DFT results

4H-SiC (P63mc) with Ti on 6.25% of the C sites (3.0×10²¹ cm⁻³) (periodic array of neutral dopants, site beside 4 Si (quasi-cubic), at the undoped r2SCAN lattice, site symmetry m, no spin-orbit coupling) was studied in TASK on r2SCAN geometries (remark: not checked against measurements; the structure may be peculiar to so small a cell), where its mean energy of the Ti d level in the conduction band (above the valence band edge) equals 4.48 eV, its bottom of the Ti d level in the conduction band (above the valence band edge) equals 3.03 eV, its top of the Ti d level in the conduction band (above the valence band edge) equals 7.90 eV, its filling of the Ti d level in the conduction band equals 0.0 % and its share on Ti of the Ti d level in the conduction band equals 42 %. Si (Fd-3m) with Ti on 1.56% of the Si sites (7.7×10²⁰ cm⁻³) (periodic array of neutral dopants, at the undoped r2SCAN lattice, no spin-orbit coupling) was studied in TASK on r2SCAN geometries (remark: not checked against measurements), where its mean energy of the Ti d level in the conduction band (above the valence band edge) equals 1.65 eV, its bottom of the Ti d level in the conduction band (above the valence band edge) equals 1.01 eV, its top of the Ti d level in the conduction band (above the valence band edge) equals 2.40 eV, its filling of the Ti d level in the conduction band equals 0.0 % and its share on Ti of the Ti d level in the conduction band equals 53 %.